{"compound": "HfO2", "space_group": "Pca21", "system": "Zr on Hf's site next to a vacancy of O, charge -1, spin 1/2, on the O site with 4 Hf at a mean 2.18 Å, about C1 symmetry, nucleus: Hf with 6 O at 2.08 to 2.20 Å, 3.33 Å from the atom with the most spin", "method": "DD-PBE0 on HSE06 geometries", "remark": "hardly checked against measurements for such a metal; the electron may be partly the host's own; the orbital term is left out, and may be large; the isotropic part lacks core polarization", "isotropic hyperfine coupling constant of ¹⁷⁷Hf [MHz]": -21.1, "axial part (A∥ − A_iso)/2 of the ¹⁷⁷Hf hyperfine tensor [MHz]": 3.60}
{"compound": "HfZrO4", "space_group": "Pc", "system": "Al on Zr's site next to C on O's site, polar orthorhombic phase, Hf and Zr in alternate (001) planes, charge 0, spin 1/2, on the O site with 1 Hf and 2 Zr at a mean 2.11 Å, about C1 symmetry, nucleus: Hf with 7 O at 2.03 to 2.84 Å and 1 C at 2.31 Å, 2.31 Å from the atom with the most spin", "method": "hybrid DFT (HSE06)", "remark": "the isotropic part lacks core polarization", "isotropic hyperfine coupling constant of ¹⁷⁷Hf [MHz]": -27.0, "axial part (A∥ − A_iso)/2 of the ¹⁷⁷Hf hyperfine tensor [MHz]": 0.50}
{"compound": "alpha-Al2O3", "space_group": "R-3c", "system": "Hf on Al's site next to a vacancy of Al, charge -1, spin 1/2, about C1 symmetry, nucleus: Hf with 6 O at 1.89 to 2.23 Å, part of the defect, 7.06 Å from the atom with the most spin", "method": "DD-PBE0 on HSE06 geometries", "remark": "the isotropic part lacks core polarization", "isotropic hyperfine coupling constant of ¹⁷⁷Hf [MHz]": -0.04, "axial part (A∥ − A_iso)/2 of the ¹⁷⁷Hf hyperfine tensor [MHz]": 0.02}